First-principles data

intermetallic BaIrGa2 (10-10) (#166), 12.3 Å thick / r²SCAN+SOC / work function: 3.19 eV
iridium(IV) oxide, thin (100)-oriented layer, ~9 Å thick, outermost O replaced by S / optB86b-vdW / density of states within about 0.2 eV of the Fermi level: 0.508 states/eV per atom
AsHf2P (11-20) (#160), 9.1 Å thick / DFT (PBEsol) / work function: 4.09 eV
Ga4BiSb3 (gallium bismuth antimonide) (#215) / DFT-LDA / density of states within about 0.4 eV of the Fermi level: 0.067 states/eV per atom
CaO6SnTe (11-20) (#149), 10.6 Å thick / rMS-RPBEl / electron affinity: 4.77 eV
FeAuSb4 (iron gold antimonide) (#14) / DFT-LDA (remark: doubtful: it includes the strain energy of another functional's geometry) / formation energy: -0.11 eV/atom
intermetallic Rh3Co (#194), gold at the rhodium position (Au_Rh), 1 of 18 replaced / r2SCAN meta-GGA (remark: doubtful: two programs disagree under PBEsol) / density of states within about 0.4 eV of the Fermi level: 0.964 states/eV per atom / net spin moment of the cell: 23.3 μB / largest spin moment on one atom: 2.264 μB
Cs2SrMgBr6 (cesium strontium magnesium bromide) (#225) / HSE06 hybrid DFT / formation energy: -2.03 eV/atom
Br6CaGeNa2 (#146) / revPBE0 / computed widest gap near the Fermi level: 5.162 eV / computed gap between filled and empty levels: 5.162 eV
intermetallic HfAg3 (100) (#129), 9.6 Å thick / HSE06 hybrid DFT / density of states within about 0.2 eV of the Fermi level: 0.309 states/eV per atom
KAgF2 (potassium silver fluoride) (#51) / PET-MAD-S 1.6 (machine-learned potential) / volume: 16.4 Å³/atom
Al3AsP2 (#4), silicon at the phosphorus position (Si_P) (site 2 of 2), 1 of 16 replaced / HSE06 hybrid DFT (remark: doubtful: it includes the strain energy of another functional's geometry) / substitution energy: 3.08 eV
CaPt3B (calcium platinum boride) (#99) / DFT (PBEsol) (remark: doubtful) / density of states within about 0.4 eV of the Fermi level: 0.362 states/eV per atom
MoS3SeTa (#1), chromium at the molybdenum position (Cr_Mo) (next to 3 S and 3 Se), 1 of 4 replaced / r²SCAN+rVV10 (remark: doubtful: it includes the strain energy of another functional's geometry) / substitution energy: 0.62 eV
Rb2AgAuH6 (rubidium silver gold hydride) (#139), neutral vacancy on the rubidium sublattice (V_Rb), 40-atom supercell, elemental reference states / r²SCAN+D3(BJ) / formation energy: 3.70 eV
Heusler TiCo2Al (Fm-3m) / PBEsol+DMFT / computed band gap: 0.00 eV